Computed values

At the r2SCAN level, O at the Σ5 (001) twist grain boundary in fcc Rh (one solute atom per 0.72 nm²) (remark: this method missed its lab check) shows a segregation energy from an interstitial site in bulk Rh (negative if bound) (most stable site) of -1.05 eV.